DFT results

According to r²SCAN, MgCu2Be3 (P6/mmm) has a rigidity modulus of 80 GPa and an E of 194 GPa.
According to r²SCAN, BaCuGe3 (I4mm) has an average volume per atom of 21.2 Å³/atom.